formula  system  functional  remark  closest Br–Mo contact distance to the surface [Å]  longest adsorbate–surface Br–Mo bond [Å]  height above the topmost non-hydrogen atom of the adsorbate-free surface [Å]
bare Mo(110)  Br atom (bonded to 3 Mo of the surface; one of 3 alike) of reacted SiBr4 (split into BrSi (on Mo) and 3 × Br (on Mo)), coverage 0.89 per nm²  r²SCAN+rVV10  other products may be lower  2.65  2.70  2.1